Computed values

formula  symmetry  theory  result
elpasolite (K2NaAlF6)  -  r²SCAN  rms displacement along one axis at 298 K (K) 0.121 Å; rms displacement along one axis at 298 K (Na) 0.094 Å; rms displacement along one axis at 298 K (Al) 0.080 Å; rms displacement along one axis at 298 K (F) 0.125 Å
Bi2Si3O9  P63/m, no. 176  r²SCAN  rms displacement along one axis at 298 K (Bi) 0.081 Å; rms displacement along one axis at 298 K (Si) 0.072 Å; rms displacement along one axis at 298 K (O) 0.102 Å